Task: estimate the harmonic transition-state theory on rev-vdW-DF2 result for the conversion of adsorbed MoO<sub>2</sub>(C<sub>2</sub>H<sub>5</sub>)I and adsorbed hydrogen into adsorbed MoO<sub>2</sub>I and adsorbed C<sub>2</sub>H<sub>6</sub> on Mo(110) (remark: this method missed its lab check on barriers; only an estimate, as no saddle converged).
Answer: log10 of the forward rate constant in s⁻¹ at 200 °C, per site at unit coverages 3.7, log10 of the forward rate constant in s⁻¹ at 300 °C, per site at unit coverages 5.8 and log10 of the forward rate constant in s⁻¹ at 400 °C, per site at unit coverages 7.3

Task: estimate the r2SCAN-D4//ωB97X-D3(BJ) result for GeI<sub>2</sub>⁻ formation by electron attachment to gas-phase GeOI<sub>2</sub> with loss of a neutral oxygen atom (remark: not checked against measurements).
Answer: thermochemical threshold E<sub>th</sub>(0 K) 1.74 eV